r²SCAN+rVV10 run on monoclinic TaRuBiO7 (P2_1) finished: net magnetic moment = 0.00 μB per atom
r²SCAN run on orthorhombic Lu3O4 (Pnma) finished: net magnetic moment = 0.00 μB per atom
r²SCAN+rVV10 run on ZnMn2SiS5 (P21) finished: net magnetic moment = 0.00 μB per atom
r²SCAN run on monoclinic Mg5SiP2 (C2/c) finished: net magnetic moment = 0.00 μB per atom
r²SCAN run on monoclinic RuCuO3 (P2/m) finished: net magnetic moment = 0.00 μB per atom
r²SCAN run on monoclinic Pd3Ni2 (C2/m) finished: net magnetic moment = 0.55 μB per atom
r²SCAN+rVV10 run on orthorhombic Cu2PdLa (Cmcm) finished: net magnetic moment = 0.00 μB per atom
r²SCAN+U run on monoclinic Co2AgO4 (Cm) finished: net magnetic moment = 0.00 μB per atom
r²SCAN run on tetragonal Al3Mn2Si2 (I4/mmm) finished: net magnetic moment = 0.00 μB per atom
r²SCAN run on tetragonal Fe3Nb5 (P4/mmm) (remark: the magnetic order is undecided) finished: net magnetic moment = 0.44 μB per atom
r²SCAN run on cubic AlGa3Au2 (Pn-3m) finished: net magnetic moment = 0.00 μB per atom
r²SCAN+rVV10 run on rhombohedral Rh2Mg3Sb4 (R-3m) finished: net magnetic moment = 0.00 μB per atom
r²SCAN+U run on monoclinic GeRuO4 (P2_1/c) finished: net magnetic moment = 0.00 μB per atom
r²SCAN+rVV10 run on tetragonal Pb2Sr6NF (P4/mmm) finished: net magnetic moment = 0.00 μB per atom
r²SCAN+rVV10 run on monoclinic MoNi2BiO4NF2 (Cm) finished: net magnetic moment = 0.00 μB per atom
r²SCAN+rVV10 run on monoclinic GeSiSe4 (P2_1/c) finished: net magnetic moment = 0.00 μB per atom
r²SCAN run on orthorhombic CrSi3 (Fddd) finished: net magnetic moment = 0.00 μB per atom
HSE06 run on Ba4Mo2TcO12 (R-3m) finished: net magnetic moment = 0.00 μB per atom
r²SCAN run on monoclinic CuBa5C2O2 (Pm) (remark: the magnetic order is undecided) finished: net magnetic moment = 0.02 μB per atom
r²SCAN+rVV10 run on NiPtS2 (P4/mbm) finished: net magnetic moment = 0.00 μB per atom
r²SCAN+U run on CuMn2O4 (P-1) finished: net magnetic moment = 0.00 μB per atom
r²SCAN run on monoclinic HfTbNa3O5 (P2/c) (remark: 4f moments left out) finished: net magnetic moment = 0.00 μB per atom
r²SCAN+rVV10 run on cubic AlWMn2 (Fm-3m) finished: net magnetic moment = 1.28 μB per atom
r²SCAN+rVV10 run on monoclinic RhYLa2O6 (Pc) finished: net magnetic moment = 0.00 μB per atom